{"formula": "rhombohedral KTbS2", "sg": "R-3m, No. 166", "xc": "the free ion's multiplets", "free f ion's effective moment at 300 K [μB]": 9.7}
{"formula": "tetragonal Li2PrAlO4", "sg": "I-42m, No. 121", "xc": "the free ion's multiplets", "free f ion's effective moment at 300 K [μB]": 3.6}
{"formula": "Ce4Si3", "sg": "I-43d", "xc": "the free ion's multiplets", "free f ion's effective moment at 300 K [μB]": 2.6}